{"formula": "La-P co-doped m-Hf₀.₅Zr₀.₅O₂ (P21/c), 9.38 cat% La and 9.38 cat% P", "case": "zero pressure, one Hf₁₃Zr₁₃La₃P₃O₆₄ SQS", "xc": "r2SCAN+rVV10", "effective coordination number of La": 6.0, "d_mean(La), bond length [Å]": 2.343, "effective coordination number of Hf": 6.1, "d_mean(Hf), bond length [Å]": 2.112, "effective coordination number of Zr": 6.2, "d_mean(Zr), bond length [Å]": 2.132}
{"formula": "centrosymmetric orthorhombic (Pbcn) HfO₂ with La dopants on 6.25% of the metal sites and dopant-compensating vacancies on 1.56% of the O sites", "case": "-1% biaxial strain relative to the polar phase's (001) plane, lowest-energy orientation for this phase, one Hf₃₀La₂O₆₃ SQS cell", "xc": "r2SCAN+rVV10", "effective coordination number of La": 6.1, "d_mean(La), bond length [Å]": 2.387, "effective coordination number of Hf": 5.7, "d_mean(Hf), bond length [Å]": 2.082, "effective coordination number of O": 2.8, "d_mean(O), bond length [Å]": 2.088}
{"formula": "La-doped antipolar orthorhombic Pbca Hf₀.₅Zr₀.₅O₂ with 12.5% La on the cation sites and 3.12% charge-compensating O vacancies on the O sites", "case": "0% biaxial strain relative to the polar phase's (111) plane, lowest-energy orientation for this phase, one Hf₁₄Zr₁₄La₄O₆₂ SQS cell", "xc": "r2SCAN+rVV10", "effective coordination number of La": 7.0, "d_mean(La), bond length [Å]": 2.425, "effective coordination number of Hf": 6.6, "d_mean(Hf), bond length [Å]": 2.131, "effective coordination number of Zr": 6.5, "d_mean(Zr), bond length [Å]": 2.142}